Computed values

Compound	System	Theory	Remark	Infrared intensity per cell for polarization perpendicular to the surface [km/mol]
α-cristobalite SiO2(101) slab bearing 4.9 single silanols (≡Si-OH) per square nanometer of surface	band of the bend of OH bonded to Si (mixed with the Si-O stretch of OH bonded to Si; motion of the slab's own bonds; the higher in wavenumber of 2 such; 2 modes per cell) at the reacting site before the step O-SiMe3* + HfCl4 → O-HfCl3* + SiMe3Cl (earlier: SiMe3(NMe2) binds at O-H and loses NMe2 as HNMe2), 1.6 nm² supercell	rev-vdW-DF2	not checked against measurements	14